{"compound": "Y4ScSe7", "space_group": "Cm", "system": "neutral Se vacancy (site 4 of 7), 36-atom cell, from the pure elements", "method": "PET-OMAD-S (machine-learned potential)", "defect formation energy [eV]": 4.27}
{"compound": "CuO4RhZn", "space_group": "Imma", "system": "Cd atom occupying a Zn lattice site, sublattice concentration 1/4", "method": "MACE-MPA-0 (machine-learned potential)", "energy of substitution [eV]": 0.79}
{"compound": "Al2Ga4N3P3", "space_group": "P2", "system": "Si atom occupying an Al lattice site (site 1 of 2), sublattice concentration 1/8", "method": "r2SCAN", "energy of substitution [eV]": 1.06}
{"compound": "Co2Ge2Pd", "space_group": "P4/mbm", "method": "HSE06", "remark": "doubtful: it includes the strain energy of another functional's geometry", "formation enthalpy [eV/atom]": -0.02}